rev-vdW-DF2 gives the band of the O-H stretch of weakly hydrogen-bonded OH bonded to Si (one mode per cell) at the reacting site before the step O-SiMe3* + GaMe3 → O-GaMe2* + SiMe4 (earlier: SiMe3(NMe2) binds at O-H and loses NMe2 as HNMe2) on Q³ α-cristobalite SiO$_2$(101) surface (4.9 SiOH nm⁻²) (computational cell 1.6 nm² in area) (remark: such values missed their lab check in r2SCAN+rVV10) a harmonic vibrational wavenumber ν̃ of 3618 1/cm.